Im-3m Na(110) on P21/c Pb2O3(10-1); r²SCAN+rVV10 (remark: this method failed a lab check: work of separation); interface separation energy 2.09 J/m^2